First-principles data

At the optB88-vdW//rev-vdW-DF2 level, Rh(acac)3 adsorbed on Rh(111) (acac: acetylacetonate) (remark: the same calculation in rev-vdW-DF2 missed its lab check on binding energies) shows a harmonic free energy of adsorption at 10 Pa (200 °C) of -0.79 eV, a harmonic free energy of adsorption at 10 Pa (300 °C) of -0.41 eV and a harmonic free energy of adsorption at 10 Pa (400 °C) of -0.03 eV. According to optB88-vdW//rev-vdW-DF2, RuO₄ adsorbed on Ru/Si-terminated CsCl-type RuSi(110) (remark: the same calculation in rev-vdW-DF2 missed its lab check on binding energies) has a harmonic free energy of adsorption at 10 Pa (200 °C) of -3.92 eV, a harmonic free energy of adsorption at 10 Pa (300 °C) of -3.64 eV and a harmonic free energy of adsorption at 10 Pa (400 °C) of -3.38 eV. At the r²SCAN+rVV10//rev-vdW-DF2 level, BCl3 adsorbed on Mo(321) (remark: the same calculation in rev-vdW-DF2 missed its lab check on binding energies; some starts fell apart, so it may be short-lived) shows a harmonic free energy of adsorption at 10 Pa (200 °C) of -1.44 eV, a harmonic free energy of adsorption at 10 Pa (300 °C) of -1.19 eV and a harmonic free energy of adsorption at 10 Pa (400 °C) of -0.95 eV. At the r²SCAN+rVV10//rev-vdW-DF2 level, adsorbed SiCl₃OCH(CH₃)₂ on Si-terminated C54-TiSi₂(111) (remark: the same calculation in rev-vdW-DF2 missed its lab check on binding energies) shows a harmonic free energy of adsorption at 10 Pa (200 °C) of 0.75 eV, a harmonic free energy of adsorption at 10 Pa (300 °C) of 1.02 eV and a harmonic free energy of adsorption at 10 Pa (400 °C) of 1.28 eV. According to rev-vdW-DF2, Ru(CO)₄_ads on ruthenium (0001) (remark: this method missed its lab check on binding energies; some starts fell apart, so it may be short-lived) has a harmonic free energy of adsorption at 10 Pa (200 °C) of -2.70 eV, a harmonic free energy of adsorption at 10 Pa (300 °C) of -2.39 eV and a harmonic free energy of adsorption at 10 Pa (400 °C) of -2.07 eV. According to RPBE//rev-vdW-DF2, AlH₂(N(CH₃)₂)(ads) on W(110) (remark: the same calculation in rev-vdW-DF2 missed its lab check on binding energies) has a harmonic free energy of adsorption at 10 Pa (200 °C) of -0.84 eV, a harmonic free energy of adsorption at 10 Pa (300 °C) of -0.55 eV and a harmonic free energy of adsorption at 10 Pa (400 °C) of -0.27 eV. According to r²SCAN+rVV10//rev-vdW-DF2, SiClI3 adsorbed on Co/Si-terminated CoSi(100) (remark: the same calculation in rev-vdW-DF2 missed its lab check on binding energies; an adsorbate has partly split; the slab's lower magnetic state isn't used) has a harmonic free energy of adsorption at 10 Pa (200 °C) of -1.70 eV, a harmonic free energy of adsorption at 10 Pa (300 °C) of -1.43 eV and a harmonic free energy of adsorption at 10 Pa (400 °C) of -1.16 eV. At the RPBE//rev-vdW-DF2 level, the SiH₄ adsorbate on a Mo/Si-terminated (110) slab of tetragonal MoSi₂ (remark: the same calculation in rev-vdW-DF2 missed its lab check on binding energies) shows a harmonic free energy of adsorption at 10 Pa (200 °C) of 0.46 eV, a harmonic free energy of adsorption at 10 Pa (300 °C) of 0.69 eV and a harmonic free energy of adsorption at 10 Pa (400 °C) of 0.91 eV. According to r²SCAN+rVV10//rev-vdW-DF2, PH₃/CoSi₂(110) with mixed Co/Si termination (remark: the same calculation in rev-vdW-DF2 missed its lab check on binding energies) has a harmonic free energy of adsorption at 10 Pa (200 °C) of -0.34 eV, a harmonic free energy of adsorption at 10 Pa (300 °C) of -0.11 eV and a harmonic free energy of adsorption at 10 Pa (400 °C) of 0.12 eV. According to r²SCAN+rVV10//rev-vdW-DF2, SiCl2I2 adsorbed on Si-terminated MnP-type RhSi(011) (axes b < a < c) (remark: the same calculation in rev-vdW-DF2 missed its lab check on binding energies) has a harmonic free energy of adsorption at 10 Pa (200 °C) of 0.42 eV, a harmonic free energy of adsorption at 10 Pa (300 °C) of 0.67 eV and a harmonic free energy of adsorption at 10 Pa (400 °C) of 0.93 eV. According to RPBE//rev-vdW-DF2, the cyclopentadienyl complex [AlCp(N(CH₃)₂)2] on the (Al,Ir)-terminated IrAl(110) facet (remark: the same calculation in rev-vdW-DF2 missed its lab check on binding energies) has a harmonic free energy of adsorption at 10 Pa (200 °C) of 0.42 eV, a harmonic free energy of adsorption at 10 Pa (300 °C) of 0.78 eV and a harmonic free energy of adsorption at 10 Pa (400 °C) of 1.13 eV. At the r²SCAN+rVV10//rev-vdW-DF2 level, CH₃NH₂/Mo₃Si(110) (Si-terminated) (remark: the same calculation in rev-vdW-DF2 missed its lab check on binding energies) shows a harmonic free energy of adsorption at 10 Pa (200 °C) of -0.06 eV, a harmonic free energy of adsorption at 10 Pa (300 °C) of 0.19 eV and a harmonic free energy of adsorption at 10 Pa (400 °C) of 0.44 eV. According to rev-vdW-DF2, Al(CH₃CH(CH₂)CH₃)2F/CoAl(110) (Al/Co termination) (remark: this method missed its lab check on binding energies; some starts fell apart, so it may be short-lived) has a harmonic free energy of adsorption at 10 Pa (200 °C) of -0.53 eV, a harmonic free energy of adsorption at 10 Pa (300 °C) of -0.21 eV and a harmonic free energy of adsorption at 10 Pa (400 °C) of 0.10 eV. At the r²SCAN+rVV10//rev-vdW-DF2 level, Ni(dmap)2 adsorbed on Al/Ni-terminated NiAl(110) (dmap: 1-dimethylamino-2-propoxide) (remark: the same calculation in rev-vdW-DF2 missed its lab check on binding energies) shows a harmonic free energy of adsorption at 10 Pa (200 °C) of -1.12 eV, a harmonic free energy of adsorption at 10 Pa (300 °C) of -0.85 eV and a harmonic free energy of adsorption at 10 Pa (400 °C) of -0.57 eV. At the r²SCAN+rVV10//rev-vdW-DF2 level, adsorbed AlBr(CH₃CH(CH₂)CH₃)2 on the aluminum-terminated (110) surface of Al₃Ti (remark: the same calculation in rev-vdW-DF2 missed its lab check on binding energies; some starts fell apart, so it may be short-lived) shows a harmonic free energy of adsorption at 10 Pa (200 °C) of -0.04 eV, a harmonic free energy of adsorption at 10 Pa (300 °C) of 0.26 eV and a harmonic free energy of adsorption at 10 Pa (400 °C) of 0.56 eV. According to optB88-vdW//rev-vdW-DF2, HI/RhAl(110) with mixed Al/Rh termination (remark: the same calculation in rev-vdW-DF2 missed its lab check on binding energies; some starts fell apart, so it may be short-lived) has a harmonic free energy of adsorption at 10 Pa (200 °C) of 0.44 eV, a harmonic free energy of adsorption at 10 Pa (300 °C) of 0.65 eV and a harmonic free energy of adsorption at 10 Pa (400 °C) of 0.86 eV.